compound	symmetry	system	method	calculated band gap [eV]	measured
Ca3IrSn3	C2/m, no. 12	(110) slab, 8.4 Å film	HSE	0.00	-
SnGe4S4Te	R3m, no. 160	(11-20) slab, 5.8 Å film	r²SCAN	0.65	-
Au5CuSn6	P-31m, no. 162	(10-10) slab, 12.9 Å film	r²SCAN	0.00	-
MgGa2GeN4	I-42m, no. 121	(100) slab, 4.6 Å film	HSE	0.27	-
erbium oxide fluoride (ErOF)	R-3m, no. 166	-	GGA-PBEsol	0.37	-
strontium nitride hydride (Sr2NH)	R-3m, no. 166	-	sX-LDA	2.28	-
NbW3S8	Pm, no. 6	free-standing 2D crystal, 2 layers	r2SCAN+D3(BJ)	0.00	-
Mg2NiSi	P63/mmc	(11-20) surface, 4.1 Å film	HSE	0.00	-
Nb6Ni7 mu phase	-	-	HISS	0.00	-
Y3AsP2O12	C222	-	DD-RSH-CAM	8.99	-
barium boride (BaB6)	Pm-3m, no. 221	(110) slab, 6.0 Å film	PBEsol+D3	0.00	-
TaSe3	P21/m	sheet, 2 layers	r2SCAN+D3(BJ)	0.00	bulk TaSe3 (P21/m): band gap = 0 eV (a metal, no gap)